- electron-impact ion-pair formation from gas-phase WFCl giving WF⁺ and Cl⁻: r2SCAN-D4//ωB97X-D3(BJ) (remark: not checked against measurements; a ground state's spin is unsure) 0 K thermochemical limit for the reaction 9.00 eV
- Co(0001) (one adatom), reaction Co* + 2 HCl(g) + 2 PMe3(g) → CoCl2(PMe3)2(g) + H2(g) at the added Co atom (originally bonded to 3 Co), surface unit cell of 1.31 nm²: rev-vdW-DF2//r2SCAN+rVV10 (remark: not checked against measurements; another spin state is close in energy) total reaction energy per atom removed -2.44 eV